[r2SCAN ΔSCF on r2SCAN+rVV10 geometries] OH-terminated α-cristobalite SiO₂(101) bearing 4.9 single Si–OH groups per square nanometer, O atom (bonded to C and In; accepting 2 H bonds from O) of intact adsorbed InMe2(OiPr), surface concentration Γ = 0.61 nm⁻² (remark: its lab check passed, but had no case like this; at best metastable, as a reacted form is lower): O 1s binding energy (referenced to the vacuum level of the adsorbate-free surface, calibrated to one measured line) = 536.57 eV, O 1s BE shift from the substrate signal = -1.40 eV, initial-state part of BE(O 1s) − BE(substrate O 1s) = -0.66 eV, final-state contribution to the O 1s core-level shift relative to the substrate peak = -0.74 eV
[HSE06 ΔSCF on r2SCAN+rVV10 geometries] amorphous HfO₂ surface at a coverage of 6.7 F atoms per nm², O atom (bonded to C, and to Hf of the surface; accepting an H bond from O) of intact adsorbed hexafluoroacetylacetone (enol), surface concentration Γ = 0.84 nm⁻² (remark: its lab check passed, but had no case like this; one small patch, and a learned potential made the glass; the surface is metastable, as it has a lower form; a bond of the surface opens): O 1s binding energy (referenced to the vacuum level of the adsorbate-free surface, calibrated to one measured line) = 537.22 eV, O 1s BE shift from the substrate signal = 1.59 eV